We ran harmonic transition-state theory on RPBE//rev-vdW-DF2 on the reaction Ru(CH3)Cl3* + H* → RuCl3* + CH4* on Al/Ru-terminated RuAl(110) (remark: the saddle is only one stage's, and another may be higher; DFT didn't follow the whole path) and found that its log10 of the forward rate constant in site⁻¹ s⁻¹ at 200 °C and unit coverages is 4.0, its log10 of the forward rate constant in site⁻¹ s⁻¹ at 300 °C and unit coverages is 5.7, its log10 of the forward rate constant in site⁻¹ s⁻¹ at 400 °C and unit coverages is 6.9 and its log10 of the reverse rate constant in s⁻¹ at 300 °C, per site at unit coverages is 7.5.

We ran DFT (r2SCAN) on Se substituting for Pt at the unstable stacking fault for 1/6[112̄] slip on (111) in Pt (Fm3̄m, no. 225) and found that its Q_Bader(Se), site nearest the fault plane is 0.25 e, its d_min(Se–X) at the site nearest the fault plane, X = any neighboring atom is 2.49 Å, its Q_Bader(Se), far from the fault is 0.27 e, its shortest interatomic distance to Se at a site far from the fault is 2.488 Å and its relaxation volume Ω_rel in the bulk-like region distant from the fault is 3.7 Å³.

When an O atom (bonded to 3 In and 1 Ga; to 2 In and 1 Ga without the defect; 3.66 Å from the defect) at two interstitial H from a split H2 (charge 0; as one H on metal and a hydroxyl; the metals nearest to either H are Zn at 1.6 Å, Zn at 1.9 Å, Ga at 2.3 Å, Zn at 2.5 Å and In at 2.7 Å) in amorphous In-Ga-Zn oxide (In:Ga:Zn = 3:1:2) is calculated with DFT (r2SCAN) (remark: not checked against measurements; a learned potential made the glass; includes a lasting rearrangement of the glass; with the core hole its sign may differ), the initial-state contribution to the O 1s binding energy shift from the average over O atoms in the defect-free film is 0.49 eV and the defect-induced initial-state shift in the O 1s binding energy of the same atom is 0.52 eV.

When gaseous In(CH2tBu)Cl2 (name: dichloro(neopentyl)indium) is calculated with G0W0@ωB97X-D3(BJ)//ωB97X-D3(BJ) (remark: not checked against measurements), the electron binding energy of occupied level 14, numbered downward from the highest with degenerate levels taken together is 22.7 eV, the electron binding energy of occupied level 15, numbered downward from the highest with degenerate levels taken together is 23.5 eV, the electron binding energy of occupied level 16, numbered downward from the highest with degenerate levels taken together is 24.2 eV, the electron binding energy of occupied level 17, numbered downward from the highest with degenerate levels taken together is 25.3 eV, the electron binding energy of occupied level 18, numbered downward from the highest with degenerate levels taken together is 25.4 eV and the electron binding energy of occupied level 19, numbered downward from the highest with degenerate levels taken together is 25.6 eV.

We ran ωB97M-V/SMD//B3LYP-D4 on the attack of HF(aq) that breaks the Si–N bond of Si(NH₂)₃-NH₂ (a cluster representing silicon nitride) (1 further explicit water, etchant at 1 mol/L, associative path) (remark: this method missed its lab check; ωB97M-V's Si-N barriers are far below those from measured etch rates) and found that its gas-phase electronic contribution to the activation free energy at 25 °C is -2.4 kJ mol⁻¹, its continuum solvation contribution to ΔG‡ at 25 °C is 31.0 kJ mol⁻¹, its vibrational zero-point term in the activation Gibbs energy at T = 25 °C is -9.2 kJ mol⁻¹, its finite-temperature enthalpy correction to the Gibbs free energy barrier (without ZPVE) at 25 °C is 2.2 kJ mol⁻¹ and its −TΔ‡S (25 °C) is -6.1 kJ mol⁻¹.

We ran hybrid DFT (HSE06) on Ni hopping between interstitial positions in cubic BAs (path: the lowest for long-range travel, charge 0) (remark: not checked against measurements) and found that its isotropic part of the saddle-point elastic dipole tensor relative to the orientation-averaged ground state (positive for expansion) is 1.0 eV.

We ran r2SCAN+rVV10 on the etch step (*Ge)Ge(OH)3 + H2O(g) → *GeH + Ge(OH)4(g) (H2O breaking the last Ge-Ge back bond; once the site has reacted with 2 H2O) on Ge(110) surface with each topmost Ge atom bonded to one H atom (1.36 nm² cell) (remark: its k-points omit Γ, so the gap may be too wide; may include the relief of strain in an etched pit; other bonds change too) and found that its highest occupied energy level of the slab relative to vacuum after the reaction step and removal of any gaseous product is -5.01 eV and its slab LUMO energy vs. vacuum after reaction, with any gas-phase product removed is -2.83 eV.

We ran HSE06 ΔSCF on r2SCAN+rVV10 geometries on a surface Zr atom (bonded to 6 O, and to S of the adsorbate; 1.1 Å below the adsorbate-free surface's top heavy atom) beside intact adsorbed BuSH on clean (1̄11) face of ZrO₂ in the monoclinic phase (coverage 0.75 per nm²) (remark: its lab check passed, but had no case like this; at best metastable, as a reacted form is lower; less sure for a transition metal in a compound) and found that its ΔBE(Zr 3d5/2) vs. the substrate peak is 0.09 eV.

When interstitial O near the a-SiO₂/a-InGaZnO₄ interface (model 2) (6.3 Å into the amorphous InGaZnO4 from interface 2, bonded to 1 Ga + 1 In + 1 Zn at charge +2, bonded to 1 Ga + 1 In + 1 Zn at charge -2, Fermi level at the VBM of amorphous InGaZnO4, against O2 molecules) is calculated with HISS (remark: one site in one model; the defect moves or rebonds away from this site; its depth differs with its charge; not checked against measurements), the formation energy of the defect with charge q = -1 is 3.78 eV.

We ran r2SCAN+rVV10 on a gain peak (mostly the C-O stretch of CO bonded to three Rh) in the infrared difference spectrum (after less before, reacting groups only, field normal to the surface, 20 cm-1 line width) of the step CoCp(CO)2 → Co(C5H5)(CO)* + CO* on Rh(111) with no preadsorbed species (1.0 nm² cell) (remark: such values missed their lab check in r2SCAN+rVV10; the product may have lower forms) and found that its vibrational frequency in the harmonic approximation is 1744 cm-1.

When a nearest-neighbor W_{Hf}–Sr_{Hf} pair in ordered Hf₀.₅Zr₀.₅O₂ (Pc, no. 7) (polar orthorhombic phase, Hf and Zr in alternate (001) planes, charge +1, spin 1/2, about C1 symmetry, nucleus: Zr with 7 O at 2.03 to 2.29 Å, 4.02 Å from the atom with the most spin) is calculated with DD-PBE0 on HSE06 geometries (remark: this charge is never the stable one), the ⁹¹Zr nuclear quadrupole coupling constant (NQCC) is 22.1 MHz and the net spin within the atom's Voronoi cell is 0.009 electrons.

When rutile-phase TiO₂ containing 1 Nd and 1 Ta in place of Ti atoms per 16 formula units (lowest arrangement found, stress-free, space group Cm) is calculated with HSE06 on r2SCAN+rVV10 geometries (remark: not checked against measurements; the rutile cell is partly reconstructed; the rutile cell can't hold a distortion that may lower it; 4f levels left out), the calculated bandgap energy is 3.41 eV.